Crystal	Symmetry	System	Functional	Remark	Enthalpy difference with respect to the I4/mmm structure [meV/atom]
BaPd2As2	P4/mmm	at 3 GPa	LAK	doubtful: it includes the strain energy of another functional's geometry	-35.21
mercurous iodide	P6$_3$mc, no. 186	at a pressure of 0.5 GPa	LDA	doubtful: it includes the strain energy of another functional's geometry	302.1
oxygen	I4/mmm, no. 139	relaxed at 4 GPa from an Fmmm cell	PET-MAD-S 1.6 (machine-learned potential)	doubtful: it includes the strain energy of another functional's geometry	-0.010